First-principles data

GaCu3Zr2 [No. 69] was studied in r²SCAN, where its formation enthalpy equals -0.29 eV atom⁻¹.
Within PBEsol, GaTi2C [No. 160] is found to have a near-Fermi-level density of states (DOS, window half-width ≈ 0.2 eV) of 0.323 states/eV per atom and an average band velocity magnitude at EF of 4.374 10⁵ m/s.
Y4P3Bi [No. 65] was studied in PET-OMat-S (machine-learned potential), where its lowest optical-branch frequency at the BZ center (negative for an imaginary mode) equals 80.50 cm^-1.
Within HSE06, Cd2PbSnBr4I4 [No. 2] (+1.5% (100) biaxial strain) is found to have a theoretical Eg^dir of 3.200 eV and a harmonic mean of the directional hole effective masses of 1.169 m_e.